DFT results

| Compound | Space group | System | Functional | Remark | Result |
|---|---|---|---|---|---|
| InP (indium phosphide) | F$\bar{4}$3m | (111)[11$\bar{2}$] shear at a constant hydrostatic pressure of 8 GPa, other stress components relaxed, stress and strain relative to the hydrostatic state | HSE06 on r²SCAN geometries | not checked against measurements; a rough estimate, from a coarse k-mesh | theoretical shear strength estimated at the r2SCAN peak-stress strain 3.68 GPa |
| Si (silicon) | Fd$\bar{3}$m | ordered alloy with Ge on 1 of 2 Si sites, SiGe (F$\bar{4}$3m), uncharged cell, pure shear stress on (111) along [11$\bar{2}$], other stresses zero | DFT (r2SCAN) | not checked against measurements; earlier instabilities weren't tested | ideal shear strength (ISS) taken as the first peak in true stress 8.03 GPa; shear strain (engineering) at peak stress 31.5 %; relative change in theoretical shear strength compared with the undoped material -15.1 % |